Simulation summary

Crystal & Symmetry & System & Method & Result \\
\hline
MoO$_{3}$ & P$\bar{4}$2$_{1}$m, no. 113 & - & hybrid DFT (HSE06) & Γ-point frequency of the computational cell's topmost phonon branch 1053 cm^-1 \\
Ca$_{2}$TaN$_{3}$ & C2/c, no. 15 & - & DFT (PBEsol) & lowest optical-branch frequency at the BZ center (negative for an imaginary mode) 107.6 cm^-1; mean clamped-ion dielectric constant 6.473; direction-averaged n(0) 2.544 \\
Sc$_{6}$Al$_{2}$O & Fm$\bar{3}$m, no. 225 & - & MACE-MPA-0 (machine-learned potential) & polycrystalline shear modulus in the Voigt-Reuss-Hill approximation 44.87 GPa; isotropic Young's modulus in the Voigt–Reuss–Hill (VRH) scheme 111.3 GPa; second-order elastic constant C$_{11}$ 110.8 GPa; second-order elastic constant C$_{12}$ 51.77 GPa; second-order elastic constant C$_{44}$ 59.39 GPa; Voigt-Reuss-Hill Poisson ratio ν$_{VRH}$ 0.240 \\
SrAgAl2Si & Imm2 & - & PET-OMat-S (machine-learned potential) & average volume per atom 21 A^3/atom \\
ZrNi$_{2}$Cu & I4/mmm, no. 139 & - & DFT (PBEsol) & Debye temperature derived from elastic moduli 401.0 K \\
CuSeO$_{3}$ & P2$_{1}$/m, no. 11 & on the lattice of AgSeO3 & DFT (PBEsol) & mean NN distance 1.850 Å; average distance from the Cu site to its first coordination shell 2.203 Å \\
La2Cu2GeAl & P-6m2 & on the lattice of La2Cu2GeSn & DFT (r2SCAN) & ρλ along the c-axis 25.70 10⁻¹⁶ Ω m² \\
CoSi & Immm, no. 71 & +3.38% shear strain between [010] and [001] & DFT (LDA) & average DOS within approximately ±0.2 eV of the Fermi level 0.554 states/eV per atom; mean carrier speed at the Fermi energy 3.059 10⁵ m/s \\